{"formula": "HfZrO4", "sg": "Pc", "case": "interstitial N, polar orthorhombic phase, Hf and Zr in alternate (001) planes, charge +2, spin 1/2, about C1 symmetry, nucleus: O with 1 N at 1.37 Å, 2 Hf at 2.25 to 2.27 Å and 1 Zr at 2.54 Å, 1.37 Å from the atom with the most spin", "xc": "HSE06", "isotropic ¹⁷O hyperfine coupling a [MHz]": -18.3, "axial ¹⁷O hyperfine coupling b (A∥ = a + 2b) [MHz]": -20.2, "quadrupole coupling eQVzz/h of ¹⁷O [MHz]": -12.5, "field-gradient asymmetry η": 0.28, "net spin on the atom (in its Voronoi cell) [electrons]": 0.104, "net s spin on the atom (in its PAW sphere) [electrons]": 0.002}